Calculated properties

Q: What does PBEsol give for the (010) face of orthorhombic Ta2O5 [#59] (13.0 Å thick layer)?
A: The E_surf is 0.77 J m⁻².